Simulation summary

Calculations on In replacing Zn (5-fold site) in Ca<sub>2</sub>Pt<sub>4</sub>Zn<sub>3</sub>Sn (P-4m2) (1 in every 12 substituted) with DFT-HSE06 yield a density of states within about 0.4 eV of the Fermi level of 0.290 states/eV per atom.
With DFT-r2SCAN, we obtain for Ta2W (C2/m) a density of states within about 0.4 eV of the Fermi level of 0.923 states/eV per atom.
With DFT (LDA), we obtain for W substituting for Ta in L12 TaCo3 (Pm-3m) (25% W) a density of states within about 0.4 eV of the Fermi level of 1.011 states/eV per atom.
With r²SCAN+SOC, we obtain for a neutral Si vacancy (4-fold site) in NpIr2Si2 (Cmme) (30-atom cell) (remark: not the ground state) a density of states within about 0.4 eV of the Fermi level of 0.646 states/eV per atom, a net spin moment of the cell of 20.52 μB, a largest spin moment on one atom of 3.411 μB and a largest orbital moment on one atom, in size of 1.561 μB.
With HISS, we obtain for Ti6BSb2 (P-62m) a density of states within about 0.4 eV of the Fermi level of 0.263 states/eV per atom.
With DFT-r2SCAN, we obtain for Zn replacing Pd in PdNi<sub>3</sub>GeSi (P3m1) (1 in every 6 substituted) a density of states within about 0.4 eV of the Fermi level of 0.460 states/eV per atom.
Calculations on a neutral Co-site vacancy in SrCo<sub>6</sub>S<sub>8</sub> (R-3) (30-atom host supercell) with DFT-r2SCAN (remark: doubtful: the average over energy may be far from the value at the Fermi level itself, and can even change the other way) yield a density of states within about 0.4 eV of the Fermi level of 0.535 states/eV per atom.
With DFT-PBEsol, we obtain for Ag replacing Mn in B2 NiMn (1 in every 16 substituted) a density of states within about 0.4 eV of the Fermi level of 0.753 states/eV per atom, a spin polarisation near the Fermi level of -32.68 %, a net spin moment of the cell of 64.82 μB and a largest spin moment on one atom of 3.472 μB.
With DFT-r2SCAN, we obtain for Ga replacing In in damiaoite (PtIn<sub>2</sub>) (3.85% Ga doping) a density of states within about 0.4 eV of the Fermi level of 0.363 states/eV per atom.
Calculations on Sr<sub>4</sub>Mg<sub>2</sub>In<sub>6</sub>Al<sub>7</sub>Cd (C2) (near configuration) with DFT-PBEsol yield a density of states within about 0.4 eV of the Fermi level of 0.291 states/eV per atom.
Calculations on TaW<sub>6</sub>Mo (P4/mmm) with AM05 yield a density of states within about 0.4 eV of the Fermi level of 0.422 states/eV per atom.
Calculations on a neutral O interstitial in Nb2MoGa2 (P4/mbm) (30-atom cell) with r²SCAN-L yield a density of states within about 0.4 eV of the Fermi level of 0.454 states/eV per atom.
Calculations on a neutral Pt-site vacancy (next to 5 Se and 1 Te) in Pt<sub>4</sub>SSe<sub>4</sub>Te<sub>3</sub> (Cm) (24-atom host supercell) with BEEF-vdW yield a density of states within about 0.4 eV of the Fermi level of 0.362 states/eV per atom.
With DFT-HSE06, we obtain for Ba replacing Sr in Sr<sub>2</sub>Pd<sub>6</sub>BSi (R-3m) (1 in every 8 substituted) a density of states within about 0.4 eV of the Fermi level of 0.333 states/eV per atom.
Calculations on W2Co3Ni3 (R32) with LAK yield a density of states within about 0.4 eV of the Fermi level of 0.746 states/eV per atom.
Calculations on a neutral Bi-site vacancy in Ba<sub>3</sub>ScBi<sub>2</sub>O<sub>9</sub> (P-3m1) (30-atom host supercell) with r²SCAN+rVV10 yield a density of states within about 0.4 eV of the Fermi level of 0.658 states/eV per atom.